First-principles data

| crystal | case | method | remark | vertical photoluminescence energy for hole capture at charge +2 [eV] | vertical excitation energy from the VBM to the defect level, initial charge state +3 [eV] |
|---|---|---|---|---|---|
| m-hafnium dioxide | Mo interstitial, μ_tot(q = +3) = 1 μB, μ_tot(q = +2) = 2 μB, q = +2 in a metastable atomic configuration | DFT (r2SCAN) | a lower electronic state was found; the host also self-traps holes; such energies were too low in their lab check | 1.07 | 3.71 |